HSE06 predicts that orthorhombic Au2 S4 Si1 Zn1 in Pmn2_1 (-3.6% biaxial strain in the (001) plane) has a longest S–X distance (X = first-shell neighbor) of 2.483 angstrom.

PBEsol gives tetragonal Cd1 Hf1 Pd6 in P4/mmm a second-order elastic constant C33 of 226.2 GPa, a second-order elastic constant C44 of 91.47 GPa, a ν_VRH of 0.340, a longitudinal sound velocity vl (polycrystalline) of 4.617 km s⁻¹, a polycrystalline transverse sound velocity of 2.273 km s⁻¹ and an elastic-constant Debye temperature TD of 304.7 K.

PBEsol gives In2Ga3As2Sb3 in Imm2 a shear modulus (VRH average) of 27.53 GPa, an E_VRH of 70.30 GPa, a ν_VRH of 0.277, a Vickers hardness HV from an empirical formula of 4.157 GPa, a longitudinal sound velocity vl (polycrystalline) of 4.000 km s⁻¹ and a polycrystalline transverse sound velocity of 2.221 km s⁻¹.

rVV10 predicts that cubic Ga1 Ni1 Ru1 Zn1 in F-43m has a D(E) averaged from about 0.2 eV below to about 0.2 eV above EF of 0.425 states/eV per atom, a mean magnitude of the group velocity on the Fermi surface of 4.999 10⁵ m/s, a shear modulus (VRH average) of 67.92 GPa, an E_VRH of 179.6 GPa, a second-order elastic constant C11 of 227.1 GPa and a second-order elastic constant C12 of 138.3 GPa.

LDA gives orthorhombic Br1 Cl5 Sr3 in Amm2 a calculated VBM–CBM gap of 4.60 eV.

rVV10 predicts that monoclinic ordered GeS0.25Se0.25Te0.5 in Pm has a formation energy from the elements of -0.18 eV atom⁻¹.

HSE06 predicts that trigonal Mo4 Nb1 Ti1 in P3m1 has a calculated VBM–CBM gap of 0.00 eV.

r2SCAN+D3(BJ) gives rhombohedral At2 Cd1 in R-3m a mean atomic volume of 39.1 Å³ per atom.